First-principles data

r²SCAN+DMFT at 600 K with a fixed double counting run on Co4RhGa8 (space group P4/mmm), double counting: fixed, kelvin: 600 finished: smaller of the magnetic-ion shares of the valence and conduction band edge states in DMFT, taken as 0 when no gap exists or a wide band sets it = 0.00 %
r²SCAN+DMFT at 600 K with a fixed double counting run on 4H-niobium diselenide (space group P-6m2) finished: smaller of the magnetic-ion shares of the valence and conduction band edge states in DMFT, taken as 0 when no gap exists or a wide band sets it = 0.00 %